Computed values

* AgCu3In (space group P-1), neutral Cu vacancy (site 1 of 4), 30-atom cell, from the pure elements: r2SCAN+SOC (remark: doubtful: it includes the strain energy of another functional's geometry) defect formation energy 0.7 eV
* monoclinic Al4 B1 Ga3 N8 (space group Cm), neutral vacant N site (site 2 of 6), 48-atom cell, from the pure elements: HSE06 defect formation energy 4.1 eV
* monoclinic C5 Nb2 W1 Zr2 (space group Cm), neutral vacant C site (site 2 of 5), 30-atom cell, from the pure elements: MACE-MPA-0 (machine-learned potential) defect formation energy 0.4 eV
* triclinic Cu1 S2 Sb1 (space group P-1), neutral vacant S site (4-fold site), 32-atom cell, from the pure elements: HSE06 (remark: doubtful: it includes the strain energy of another functional's geometry) defect formation energy 1.3 eV
* VRuCoSi3 (space group R3m), neutral V interstitial, 24-atom cell, from the pure elements: PBEsol (remark: doubtful: a reported test of magnetic order or of stability may not show what is said of it) defect formation energy -1.9 eV
* tetragonal Ga1 Hf4 In1 (space group P4/mcc), neutral In self-interstitial, 24-atom cell, from the pure elements: PET-OMAD-S (machine-learned potential) defect formation energy 3.7 eV
* SrBeAsH (space group P4/nmm), neutral H vacancy, 32-atom cell, from the pure elements: HSE06 (remark: doubtful: it includes the strain energy of another functional's geometry) defect formation energy 1.6 eV
* trigonal As1 Ga1 In5 P5 (space group P3m1), neutral vacant Ga site, 48-atom cell, from the pure elements: r²SCAN defect formation energy 4.2 eV
* Au4Ag7 (space group P-6m2), neutral Au vacancy (10-fold site), 33-atom cell, Au-rich: PBEsol defect formation energy 1.0 eV
* tetragonal Ag1 Au4 Ge3 La2 (space group P-4m2), neutral vacant Au site (site 3 of 3), 30-atom cell, from the pure elements: r2SCAN+rVV10+SOC (remark: doubtful: it includes the strain energy of another functional's geometry) defect formation energy 0.7 eV
* Ta2W3MoN6 (space group P3m1), neutral Ta-on-Mo antisite, 48-atom cell, from the pure elements: r2SCAN+SOC (remark: doubtful: it includes the strain energy of another functional's geometry) defect formation energy -1.3 eV
* trigonal Hf3 S3 Se2 Te1 (space group P3m1), neutral vacant Hf site (next to 3 S), 36-atom cell, from the pure elements: SevenNet-0 (machine-learned potential) (remark: doubtful: it includes the strain energy of another functional's geometry) defect formation energy 3.6 eV